r²SCAN, against HSE06's band edges run on La4 Mg3 O18 W3 in C2, No. 5, Cd dopant on a La site finished: donor ionization energy ΔE_D from the conduction band edge = 2.92 eV, cadmium acceptor binding energy relative to the top of the valence band = 1.26 eV, energy separation between the deepest defect level and the nearest band edge = 1.26 eV